DFT (PBEsol) gives Sn2PbSSe2 (I4/mmm) a B_0 of 57 GPa. SevenNet-0 (machine-learned potential) gives Fe3RuTi4 (P4/mmm) a B_0 of 177 GPa.